Computed values

[r2SCAN] La2Ni4GeP3 (Cmm2), Se substituting for P (site 3 of 3), 1 in 9: lattice constant a = 5.687 Å, lattice constant b = 5.694 Å, lattice constant c = 10.06 Å, mean distance from the doped site to its 5 nearest neighbours = 2.565 Å, change in volume per atom = 2.354 %
[TASK] Ag1 Cr1 Se3 Sr1 (P2_1/m, No. 11), Br substituting for Se (Br_{Se}) (next to 3 Ag and 1 Cr), with 8.33% bromine: net spin moment of the cell = 13 μB, largest spin moment on one atom = 3.874 μB
[SevenNet-0 (machine-learned potential)] Br1 Cl1 Cs2 F12 (R-3, No. 148): shear modulus (Hill average) = 5.90 GPa, Young's modulus (Hill average) = 15.17 GPa, elastic constant C11 = 22.00 GPa, elastic constant C12 = 7.39 GPa, elastic constant C13 = 4.62 GPa, elastic constant C33 = 28.92 GPa
[PBEsol] TlMnSbI6 (P312): largest spin moment on one atom = 4.441 μB
[HISS] B3N2P (I-4m2): calculated smallest direct gap = 3.147 eV
[r2SCAN] ordered NbW0.8Mo0.2 (P4/mmm, No. 123), (101)-oriented surface, t_film = 6.3 Å: density of states within about 0.2 eV of the Fermi level = 0.935 states/eV per atom
[PBEsol] CsCl-type TiRu, Ag substituting for Ti (Ag_{Ti}), site fraction 1/16: density of states within about 0.4 eV of the Fermi level = 0.363 states/eV per atom
[LDA] H1 S1 Sc1 (P-6m2, No. 187), (11-20)-oriented surface, t_film = 5.2 Å: calculated band gap = 0.82 eV
[r2SCAN] Ba1 Se3 Sr3 Te1 (Pmmm, No. 47): volume = 34.1 Å³ per atom
[r2SCAN] Nb1 Rh3 Ti2 (P4/mmm, No. 123), (110)-oriented surface, t_film = 6.2 Å: mean distance to the nearest neighbour = 2.591 Å, distance between the film's outermost nuclei = 4.562 Å, shortest distance between two atoms = 2.498 Å
[TM] B3 O15 P3 Pb2 Sr1 (C2, No. 5) (remark: doubtful): mean electron mass = 1.42 electron masses
[PBEsol] Co1 Cr1 Nb1 (Amm2, No. 38), neutral Cr-site vacancy (V_{Cr}) (site 2 of 3), supercell of 36 atoms: density of states within about 0.4 eV of the Fermi level = 1.236 states/eV per atom
[PBEsol] Al2 Mg2 Zn3 (C2/m, No. 12), (010)-oriented surface, t_film = 10.2 Å: surface energy = 1.00 J/m²
[r2SCAN] YCu4Ga6 (P-6m2), Cd substituting for Ga (12-fold site), 1 in 18: substitution energy = 0.26 eV
[PBEsol] Hf1 P1 Ti1 (P31m, No. 157), neutral P-site vacancy (V_{P}) (next to 3 Hf and 6 Ti), supercell of 27 atoms: density of states within about 0.4 eV of the Fermi level = 0.621 states/eV per atom
[HSE06] CdZn2S3 (P31m), (10-10) surface, 11.7 Å film: surface energy = 0.37 J/m²
[M06-SX] Cu2 Mg1 Y1 (Fm-3m, No. 225) (remark: doubtful: the k-mesh, or the interpolation on it, may be too coarse): density of states within about 0.4 eV of the Fermi level = 0.551 states/eV per atom
[r2SCAN+D3(BJ)] Mo4 S5 Se2 Te1 (Pm, No. 6), ultrathin sheet, number of layers: 2 (remark: doubtful): ionization potential = 4.81 eV
[HSE06] Al6 As1 P3 Sb2 (P3m1, No. 156), Ge substituting for Al (Ge_{Al}) (site 4 of 6), site fraction 1/18 (remark: doubtful): net spin moment of the cell = 1 μB
[HSE06] Ge2 Si2 Ta1 Ti3 (Pmm2, No. 25), Nb substituting for Ta (Nb_{Ta}), site fraction 1/4 (remark: doubtful: it includes the strain energy of another functional's geometry): substitution energy = -0.31 eV
[LDA] Au2 Ca1 Sr1 Zn2 (P-3m1, No. 164), (11-20)-oriented surface, t_film = 11.3 Å (remark: doubtful: it includes the strain energy of another functional's geometry): surface energy = 1.22 J/m²
[r2SCAN] Fe3RuGa2 (P1): density = 8.683 g/cm³, mean distance to the nearest neighbour = 2.522 Å, lattice constant a = 5.150 Å, lattice constant b = 5.160 Å, lattice constant c = 6.296 Å, mean distance from Fe to its 10 nearest neighbours = 2.599 Å
[PET-OMat-S (machine-learned potential)] Al1 Ba2 Li1 S4 (P2_1/m, No. 11) (remark: without LO-TO splitting): top optical phonon = 447 cm⁻¹
[HSE06] Al3 As1 B1 P3 (Pmm2, No. 25), Sb substituting for As (Sb_{As}), site fraction 1/4: calculated widest gap near the Fermi level = 1.120 eV, calculated gap between filled and empty levels = 1.120 eV
[r2SCAN] As1 Au1 O3 (C2/m, No. 12): calculated band gap = 0.00 eV
[r2SCAN] C3 Sc4 (I-43d, No. 220), Ag substituting for Sc (Ag_{Sc}), site fraction 1/16: calculated widest gap near the Fermi level = 0.651 eV, calculated gap between filled and empty levels = 0.000 eV
[HSE06] Mn5 Ta4 V1 (P4/mmm, No. 123), (101)-oriented surface, t_film = 5.9 Å: density of states within about 0.2 eV of the Fermi level = 0.304 states/eV per atom
[HSE06] Al1 Ca1 Ga1 Zn2 (I-4m2, No. 119), (100)-oriented surface, t_film = 10.1 Å: work function = 3.92 eV
[HSE06] Al3 Co1 Ni3 Pt1 (P4mm, No. 99): density of states within about 0.4 eV of the Fermi level = 0.348 states/eV per atom
[PBEsol] Ga5 Ta6 (P6_3/mmc, No. 194), Cd substituting for Ga (Cd_{Ga}) (next to 8 Ta), site fraction 1/20: substitution energy = 1.78 eV
[GAM] NiAl2O4 spinel (remark: doubtful: it includes the strain energy of another functional's geometry): energy of formation = -1.77 eV per atom [expt.: formation enthalpy = -459.25 kcal/mol, or -2.845 eV/atom (298 K)]
[SevenNet-l3i5 (machine-learned potential)] Nb2 Ta5 (I4/mmm, No. 139): bulk modulus = 192 GPa